Calculated properties

Q: What does LAK on r2SCAN geometries give for an In atom (bonded to 6 O; 3.66 Å from the defect) at an O vacancy (charge +2; the missing O was bonded to 4 In; nearest metals In at 2.3 Å, In at 2.5 Å, In at 2.5 Å, In at 2.7 Å and In at 3.7 Å) in amorphous-phase In2O3 (remark: such values missed their lab check, which had only other elements; a learned potential made the glass)?
A: The C_Q (e²qQ/h) of ¹¹⁵In is 159 MHz.